Computed values

| crystal | functional | remark | bond strength as the dissociation enthalpy at T = 298 K [kJ/mol] |
|---|---|---|---|
| the gas-phase reaction Ga(OAc)3 → Ga(OAc)2 + OAc | CCSD(T)//PBE0-D3(BJ) | not checked against measurements; the program warned about an electronic state | 461.8 |